Calculated properties

A neutral As-on-Sb antisite in InAl3As3Sb in P3m1 (32-atom cell, from the pure elements) was studied in HSE06, where its energy of formation equals -0.74 eV.
A neutral K vacancy (9-fold site) in Cs3RbK2Bi2 in P3m1 (32-atom cell, from the pure elements) was studied in PBEsol, where its energy of formation equals 1.19 eV.
Within PBEsol, a neutral vacancy on the Mg sublattice in tetragonal SrMgGaGe2 in I-4m2 (25-atom cell, from the pure elements) is found to have an energy of formation of 1.06 eV.
A neutral vacancy on the Ca sublattice in tetragonal CaRh2GeP in I4mm (25-atom cell, from the pure elements) was studied in OFR2 (remark: doubtful: it includes the strain energy of another functional's geometry), where its energy of formation equals 2.78 eV.
A neutral vacancy on the In sublattice in trigonal SrInP in P3m1 (27-atom cell, from the pure elements) was studied in r²SCAN+rVV10 (remark: doubtful), where its energy of formation equals 1.57 eV.
A neutral vacancy on the As sublattice (site 2 of 2) in trigonal GaAl5As2Sb4 in P3m1 (48-atom cell, from the pure elements) was studied in optB88-vdW (remark: doubtful: it includes the strain energy of another functional's geometry), where its energy of formation equals 3.62 eV.
A neutral vacancy on the Hf sublattice (6-fold site) in monoclinic Hf10PtSb5 in C2 (32-atom cell, from the pure elements) was studied in r²SCAN+SOC (remark: doubtful: it includes the strain energy of another functional's geometry), where its energy of formation equals 1.58 eV.
A neutral He interstitial in RbSnCl2I in P-1 (30-atom cell, from the pure elements) was studied in HSE06, where its energy of formation equals 0.16 eV.
Within LDA, a neutral P-on-S antisite in CaPS3 in R-3 (40-atom cell, from the pure elements) (remark: doubtful: it includes the strain energy of another functional's geometry) is found to have an energy of formation of 2.72 eV.
Within MS-B86bl, a neutral Rh-on-Co antisite in cubic RhCoAl2 in Fm-3m (32-atom cell, from the pure elements) is found to have an energy of formation of -1.09 eV.
A neutral Si self-interstitial in monoclinic Ga3SiCN3 in Pm (32-atom cell, from the pure elements) was studied in HSE06, where its energy of formation equals 8.79 eV.
A neutral vacancy on the Cu sublattice in trigonal CaScCu2Ga2 in P-3m1 (36-atom cell, from the pure elements) was studied in PET-MAD-S 1.6 (machine-learned potential), where its energy of formation equals 1.20 eV.
Within r²SCAN, a neutral vacancy on the Ti sublattice (site 2 of 3) in trigonal ZrTi3Sb2P2 in P3m1 (32-atom cell, from the pure elements) is found to have an energy of formation of 3.10 eV.
Within r²SCAN+SOC, a neutral vacancy on the Ge sublattice in tetragonal BaZn2GeSi in I4mm (25-atom cell, from the pure elements) is found to have an energy of formation of 1.77 eV.
Within MACE-MPA-0 (machine-learned potential), a neutral vacancy on the O sublattice in cubic Ba2ScTiO6 in Fm-3m (30-atom cell, from the pure elements) is found to have an energy of formation of 0.03 eV.
A neutral Ar interstitial in rock salt PbSe in Fm-3m (32-atom cell, Pb-rich) was studied in PBEsol (remark: doubtful), where its energy of formation equals 3.08 eV.